Calculated properties

When Al on Ge's site next to interstitial Li in diamond-cubic Ge in Fd-3m (at the measured lattice, charge 0, atom: Li with 1 Al at 2.55 Å and 9 Ge at 2.55 to 2.87 Å, part of the defect) is calculated with r2SCAN ΔSCF (remark: such values missed their lab check, which had only other elements; one k-point can split like atoms by about 0.3 eV), the core-level Li 1s binding-energy shift (relative to interstitial Li at charge +1) is -0.39 eV, the initial-state part of the Li 1s shift (relative to interstitial Li at charge +1) is -0.36 eV and the final-state (screening) part of the Li 1s shift (relative to interstitial Li at charge +1) is -0.03 eV. We ran PBEsol ΔSCF on r2SCAN geometries on La_Hf-Liᵢ in monoclinic hafnia in #14 (charge 0, atom: Li with 4 O at 1.82 to 1.99 Å and 4 Hf at 2.50 to 2.82 Å, part of the defect) (remark: such values missed their lab check, which had only other elements) and found that its core-level Li 1s binding-energy shift (relative to Li on Hf's site at charge -3) is 0.69 eV. We ran r2SCAN ΔSCF on Li_Ga-S_N in wurtzite gallium(III) nitride (charge -1, atom: Li with 3 N at 1.96 to 1.97 Å and 1 S at 2.22 Å, part of the defect) (remark: such values missed their lab check, which had only other elements) and found that its core-level Li 1s binding-energy shift (relative to Li on Ga's site at charge -2) is 0.52 eV, its initial-state part of the Li 1s shift (relative to Li on Ga's site at charge -2) is 0.69 eV and its final-state (screening) part of the Li 1s shift (relative to Li on Ga's site at charge -2) is -0.17 eV.